Simulation summary

Compound; Functional; Result
oxygen on a monolayer of Mo on Au(111); the mean of r2SCAN and BEEF-vdW; "ΔE_ads(O, θ = 1/4 ML) -4.73 eV; ΔE_ads(O, 1/4 → 1/2 ML) -4.61 eV; incremental adsorption energy of O from 1/2 to 1 ML coverage -4.02 eV; change in work function at a coverage of 1/4 monolayer -0.47 eV; vertical vibrational frequency of oxygen at a coverage of 1/4 monolayer 437 cm-1; energy to exchange the top two layers with adsorbed oxygen 1.5 eV per atom"
O* on the Pd(111)-supported Re monolayer with -2% applied strain; the mean of r2SCAN and BEEF-vdW; "ΔE_ads(O, θ = 1/4 ML) -3.43 eV; ΔE_ads(O, 1/4 → 1/2 ML) -3.25 eV; incremental adsorption energy of O from 1/2 to 1 ML coverage -2.94 eV; energy to exchange the top two layers with adsorbed oxygen 0.64 eV per atom"
oxygen chemisorbed on a one-atom-thick ruthenium overlayer on the (111) face of palladium; the mean of r2SCAN and BEEF-vdW; "ΔE_ads(O, θ = 1/4 ML) -3.26 eV; ΔE_ads(O, 1/4 → 1/2 ML) -2.75 eV; incremental adsorption energy of O from 1/2 to 1 ML coverage -2.14 eV; energy to exchange the top two layers with adsorbed oxygen 0.48 eV per atom"
O/Al(111) system at an applied strain of +7.5%; r2SCAN (VASP, four layers); "ΔE_ads(O, θ = 1/4 ML) -4.66 eV; ΔE_ads(O, 1/4 → 1/2 ML) -5.17 eV"
O/Pd(111) system at an applied strain of +0.6%; HSE06 (our DFT code, free layers: 3, k points: 12, layers: 7); "ΔE_ads(O, θ = 1/4 ML) -1.41 eV; ΔE_ads(O, 1/4 → 1/2 ML) -0.53 eV; change in work function at a coverage of 1/4 monolayer 0.59 eV"
oxygen on a monolayer of Cu on Ir(111); the mean of r2SCAN and BEEF-vdW; "ΔE_ads(O, θ = 1/4 ML) -1.93 eV; ΔE_ads(O, 1/4 → 1/2 ML) -0.84 eV; incremental adsorption energy of O from 1/2 to 1 ML coverage 0.47 eV; change in work function at a coverage of 1/4 monolayer 0.85 eV; vertical vibrational frequency of oxygen at a coverage of 1/4 monolayer 430 cm-1; energy to exchange the top two layers with adsorbed oxygen 0.17 eV per atom"
oxygen chemisorbed on a one-atom-thick tantalum overlayer on the (110) face of niobium; BEEF-vdW (VASP, free layers: 3, k points: 12, layers: 7); "ΔE_ads(O, θ = 1/4 ML) -4.81 eV; ΔE_ads(O, 1/4 → 1/2 ML) -4.58 eV; incremental adsorption energy of O from 1/2 to 1 ML coverage -3.80 eV"
O/W(110) system at an applied strain of -3%; BEEF-vdW (VASP); ΔE_ads(O, θ = 1/4 ML) -3.92 eV
O/V(110) system at an applied strain of +0.5%; PET-MAD (a learned potential); "ΔE_ads(O, θ = 1/4 ML) -6.43 eV; ΔE_ads(O, 1/4 → 1/2 ML) -5.74 eV; incremental adsorption energy of O from 1/2 to 1 ML coverage -4.79 eV; vertical vibrational frequency of oxygen at a coverage of 1/4 monolayer 532 cm-1"
O* on the Pd(111)-supported Pt monolayer with +4% applied strain; r2SCAN (VASP, free layers: 3, k points: 12, layers: 6); "ΔE_ads(O, θ = 1/4 ML) -1.61 eV; ΔE_ads(O, 1/4 → 1/2 ML) -1.07 eV; incremental adsorption energy of O from 1/2 to 1 ML coverage 0.05 eV"
O/Co(0001) system at an applied strain of +1%; HSE06 (our DFT code, free layers: 2, layers: 4); "ΔE_ads(O, θ = 1/4 ML) -2.80 eV; change in work function at a coverage of 1/4 monolayer 1.15 eV"
oxygen chemisorbed on a one-atom-thick zinc overlayer on the (0001) face of ruthenium; BEEF-vdW (VASP, free layers: 2, k points: 12, layers: 4); "ΔE_ads(O, θ = 1/4 ML) -1.70 eV; vertical vibrational frequency of oxygen at a coverage of 1/4 monolayer 410 cm-1"
oxygen on a monolayer of Tc on Pt(111) at +4% strain; the mean of r2SCAN and BEEF-vdW; "ΔE_ads(O, θ = 1/4 ML) -4.11 eV; ΔE_ads(O, 1/4 → 1/2 ML) -3.58 eV; energy to exchange the top two layers with adsorbed oxygen 0.53 eV per atom"
O/Ag(111) system at an applied strain of +6.5%; r2SCAN (our DFT code, four layers); "ΔE_ads(O, θ = 1/4 ML) -0.87 eV; change in work function at a coverage of 1/4 monolayer 1 eV"
oxygen on a monolayer of Tc on Ru on Ir(111); r2SCAN (VASP, free layers: 2, k points: 12, layers: 4); "ΔE_ads(O, θ = 1/4 ML) -3.99 eV; ΔE_ads(O, 1/4 → 1/2 ML) -3.66 eV"
atomic oxygen on a Pd monolayer on Cu/Pd(111); the mean of r2SCAN and BEEF-vdW; "ΔE_ads(O, θ = 1/4 ML) -0.99 eV; ΔE_ads(O, 1/4 → 1/2 ML) -0.46 eV; incremental adsorption energy of O from 1/2 to 1 ML coverage 0.81 eV; change in work function at a coverage of 1/4 monolayer 0.47 eV; vertical vibrational frequency of oxygen at a coverage of 1/4 monolayer 437 cm-1; energy to exchange the top two layers with adsorbed oxygen -0.13 eV per atom"